First-principles data

Crystal & Case & Method & Remark & Result \\
\hline
NH₃* → NH₂* + H* on Ru(0001) already carrying 9.8 × 10¹⁴ CO/cm² & supercell area of 1.02 nm² & harmonic transition-state theory on rev-vdW-DF2 & this method missed its lab check on clean surfaces' barriers & 200 °C forward rate constant, log10(k/s⁻¹) -2.7; 300 °C forward rate constant, log10(k/s⁻¹) 0.1; 400 °C forward rate constant, log10(k/s⁻¹) 2.1; log10 of the reverse reaction rate per site in s⁻¹ at unit coverages and 300 °C 3.2 \\
the reaction IrCp(CO)2* → Ir(cyclo[CCHCHCHCH])(CO)2* + H* on Ir(211) precovered with 7.7 NH per nm² & 1.82 nm² cell & harmonic transition-state theory on RPBE//rev-vdW-DF2 & may be too fast, as any rise to the separated fragments isn't counted & 200 °C forward rate constant, log10(k/s⁻¹) 2.8; 300 °C forward rate constant, log10(k/s⁻¹) 4.6; 400 °C forward rate constant, log10(k/s⁻¹) 5.8; log10 of the reactive sticking coefficient at 300 °C, neglecting site blocking by the layer -13.5 \\
CH₃CH(CH₃)OH* → CH₃CH(CH₂)OH* + H* on Rh(111) already carrying 3.0 × 10¹⁴ CH₂CHCH₂/cm² & supercell area of 1.01 nm² & harmonic transition-state theory on optB88-vdW//rev-vdW-DF2 & the same calculation in rev-vdW-DF2 missed its lab check on clean surfaces' barriers; may be too fast, as any rise to the separated fragments isn't counted & 200 °C forward rate constant, log10(k/s⁻¹) 3.3; 300 °C forward rate constant, log10(k/s⁻¹) 4.9; 400 °C forward rate constant, log10(k/s⁻¹) 6.0 \\
Mo(C₆H₆)(CO)₃* dissociation into Mo(CO)₃* and C₆H₆* on Mo(110) with 9.1 preadsorbed NH per nm² & supercell area of 1.75 nm² & harmonic transition-state theory on r2SCAN+rVV10//rev-vdW-DF2 & the same calculation in rev-vdW-DF2 missed its lab check on clean surfaces' barriers; the layer rearranges into a lower form than its reference; counts from the reactant's rearranged layer; the top may be too high, as its layer is in a higher form than the reactant's; only an estimate, as no saddle converged; may be too fast, as any rise to the separated fragments isn't counted & 200 °C forward rate constant, log10(k/s⁻¹) -10.0; 300 °C forward rate constant, log10(k/s⁻¹) -5.7; 400 °C forward rate constant, log10(k/s⁻¹) -2.6 \\